Calculated properties

crystal & symmetry & functional & remark & energy of mixing from As2Te3 and As2S3 in the C2/m structure [meV/atom] \\
\hline
As₂Te₂S & C2/m & r2SCAN+D4 & doubtful: it includes the strain energy of another functional's geometry & 53.05 \\